{"formula": "amorphous InGaZnO4 with a low mass density of 5.24 g cm⁻³", "case": "11 non-hydroxyl O atoms (those within 4 Å of the defect) at interstitial H (charge -1; as a hydroxyl; nearest metals Zn at 2.4 Å, Zn at 2.4 Å, Ga at 2.6 Å, In at 2.9 Å and In at 3.5 Å)", "xc": "r²SCAN", "remark": "not checked against measurements; a learned potential made the glass; it may ionize in a larger cell; metals trap two of the electrons, and in HSE06 such forms are almost never as stable as charge +1; without the cell's charged background, about 0.2 eV higher per unit of positive charge", "mean initial-state O 1s core-level shift (CLS) in binding energy vs. the same atoms without the defect [eV]": -0.23}